{"formula": "Ba3In2As2P2", "sg": "Cm", "xc": "LDA", "remark": "doubtful: it includes the strain energy of another functional's geometry", "ΔE_mix vs. C2/m Ba3In2As4 and C2/m Ba3In2P4 [meV atom⁻¹]": 3.012}